First-principles data

DFT-PBEsol run on Sc4AlN5 [R-3m] finished: formation energy from the elements = -1.9 eV atom⁻¹
DFT-PBEsol run on Ni2SeTe [P-4m2] finished: formation energy from the elements = -0.1 eV atom⁻¹
MACE-MPA-0+D3(BJ) (machine-learned potential) run on MgSnO2 [Pmm2], Pmm2 site ordering, fraction of unlike pairs = 75% (remark: doubtful: it relaxed to a cell whose proportions differ from the given one's by over 8%) finished: formation energy from the elements = -2.0 eV atom⁻¹
DFT-PBE run on TbCo3Ga2 [P6/mmm] finished: formation energy from the elements = -0.4 eV atom⁻¹
DFT-PBE run on RuNbN2 [P2/m] (remark: doubtful: it includes the strain energy of another functional's geometry) finished: formation energy from the elements = -0.2 eV atom⁻¹
optB88-vdW run on ScPb2SbO6 [P4/mmm] (remark: doubtful: it includes the strain energy of another functional's geometry) finished: formation energy from the elements = -2.0 eV atom⁻¹
DFT-PBEsol run on NbV3C2N2 [Pmm2] finished: formation energy from the elements = -0.8 eV atom⁻¹
DFT (LDA) run on Ga2SeS [P-6m2] (remark: doubtful: it includes the strain energy of another functional's geometry) finished: formation energy from the elements = -0.6 eV atom⁻¹
rVV10 run on GeBi2Se2Te2 [R-3m] finished: formation energy from the elements = -0.1 eV atom⁻¹
LAK run on ZrTiS2Se2 [P3m1] (remark: doubtful: it includes the strain energy of another functional's geometry) finished: formation energy from the elements = -1.4 eV atom⁻¹
DFT (LDA) run on Sn2Pb2SSe3 [Pm] (remark: doubtful: it includes the strain energy of another functional's geometry) finished: formation energy from the elements = -0.5 eV atom⁻¹
SevenNet-l3i5 (machine-learned potential) run on IrCo3Si4 [R3] finished: formation energy from the elements = -0.6 eV atom⁻¹
DFT-PBE run on In3ScO6 [R32] finished: formation energy from the elements = -2.0 eV atom⁻¹
DFT (r2SCAN) run on LaPbAlSnO6 [F-43m] finished: formation energy from the elements = -2.5 eV atom⁻¹
DFT (r2SCAN) run on Cd3CuO4 [C2/m] (remark: doubtful: it includes the strain energy of another functional's geometry) finished: formation energy from the elements = -1.0 eV atom⁻¹
DFT-PBE run on Hf3MoC4 [Pm-3m] finished: formation energy from the elements = -0.7 eV atom⁻¹
MACE-MPA-0 (machine-learned potential) run on FePtPdNi [Pmmm] finished: formation energy from the elements = -0.1 eV atom⁻¹
PBE+U run on Ba2MnAs2O8 [C2/m] finished: formation energy from the elements = -2.5 eV atom⁻¹
PET-OMat-S (machine-learned potential) run on Ir2Pt2GeSi [P3m1] finished: formation energy from the elements = -0.3 eV atom⁻¹
DFT-PBEsol run on Sn3P4 [P63/m] finished: formation energy from the elements = 0.3 eV atom⁻¹
revPBE run on TlAlSb2 [P-4m2] finished: formation energy from the elements = 0.0 eV atom⁻¹
rev-vdW-DF2 run on CdSnSe2 [P4/nmm] finished: formation energy from the elements = -0.2 eV atom⁻¹
DFT-PBEsol run on BaCu2S2 [I4/mmm] finished: formation energy from the elements = -1.0 eV atom⁻¹
MACE-MPA-0 (machine-learned potential) run on Ta7W [Im-3m] finished: formation energy from the elements = 0.0 eV atom⁻¹